First-principles data

When Rh₂SnAs [P2₁/m, #11] is calculated with r2SCAN, the average Rh Bader charge is -0.37 e, the average Sn Bader charge is 0.61 e and the average As Bader charge is 0.13 e.